{"formula": "amorphous Sb-Te-Se (29 at.% Te and 15 at.% Se, balance Sb)", "xc": "r2SCAN with HSE06's shift", "remark": "a learned potential made the glass", "n(1550 nm)": 5.158}
{"formula": "amorphous hafnium barium lanthanum oxide (Ba/(Hf+Ba+La) = 0.34, La/(Hf+Ba+La) = 0.26)", "xc": "r2SCAN+rVV10", "remark": "a learned potential made the glass", "harmonic c_V at 500 K [J/(g K)]": 0.327, "harmonic c_V at 600 K [J/(g K)]": 0.334}
{"formula": "amorphous boron calcium silicon aluminum oxide (Ca/(B+Ca+Si+Al) = 0.18, Si/(B+Ca+Si+Al) = 0.16, Al/(B+Ca+Si+Al) = 0.09)", "xc": "r2SCAN", "remark": "a learned potential made the glass", "low-frequency dielectric constant": 6.196}
{"formula": "amorphous boron silicon oxide (Si/(B+Si) = 0.5)", "xc": "r2SCAN+rVV10", "remark": "a learned potential made the glass; the cells have voids", "harmonic c_V at 500 K [J/(g K)]": 1.07, "harmonic c_V at 600 K [J/(g K)]": 1.16}
{"formula": "amorphous Ge-S-Te-Se (23 at.% S, 22 at.% Te and 11 at.% Se, balance Ge)", "xc": "r2SCAN+rVV10", "remark": "a learned potential made the glass", "mean Z*_Ge [e]": 2.25, "mean Z*_S [e]": -2.01, "mean Z*_Se [e]": -1.87, "mean Z*_Te [e]": -1.54}
{"formula": "amorphous ZrO2", "case": "Pb_Zr", "xc": "HSE06", "remark": "this method missed its lab check; a learned potential made the glass; only 2 of 6 sites gave a value", "std. dev. over sites, vertical level vs. VBM, +1 → 0 [eV]": 0.48}
{"formula": "amorphous Zr2Al2O7", "case": "Pb_Al, average over sites", "xc": "HSE06", "remark": "this method failed its lab check; a learned potential made the glass", "effective electron–electron correlation energy U (charge state 0) [eV]": -0.78}
{"formula": "amorphous Si0.247C0.753:H (7 at.% H, 2.629 g/cc)", "xc": "r2SCAN+rVV10", "remark": "a learned potential made the glass", "hydrostatic pressure [GPa]": 3.5}
{"formula": "amorphous hafnium aluminum titanium oxide (Al/(Hf+Al+Ti) = 0.34, Ti/(Hf+Al+Ti) = 0.07)", "xc": "r2SCAN+rVV10", "remark": "a learned potential made the glass", "mean Z*_Al [e]": 3.00, "mean Z*_Hf [e]": 4.89, "mean Z*_O [e]": -2.30, "mean Z*_Ti [e]": 4.56}
{"formula": "amorphous Sb38S62", "xc": "r2SCAN+rVV10", "remark": "a learned potential made the glass", "density [g/cm^3]": 3.98}
{"formula": "amorphous Se-As-S (33 at.% As and 24 at.% S, balance Se)", "xc": "r2SCAN", "remark": "a learned potential made the glass", "low-frequency dielectric constant": 9.676}
{"formula": "amorphous Zr-Ti-O (cation ratio Zr:Ti = 65:35)", "xc": "r2SCAN+rVV10", "remark": "a learned potential made the glass", "density [g/cm^3]": 4.975, "E-modulus [GPa]": 135.127, "mean cation coordination number": 6.335, "average bond length [Å]": 2.073, "formation energy E_f [eV atom⁻¹]": -3.536}